Calculated properties

DFT-LDA gives a neutral Cs vacancy (site 2 of 2) in Cs2ZrBr3I3 [R3m] (36-atom cell, from the pure elements) (remark: doubtful: it includes the strain energy of another functional's geometry) a defect formation energy of 4.6 eV.

MACE-MPA-0 (machine-learned potential) gives YLuO₃ [P3m1] a formation energy of -3.7 eV/atom.

r2SCAN meta-GGA gives a 2D slab of LuTlAsCl [R3m] (2 monolayers) (remark: doubtful) a CBM depth below vacuum of 3.6 eV.

DFT (PBEsol) gives Mg₃TeSe₂ [Cmc2₁] a bulk modulus B of 44 GPa.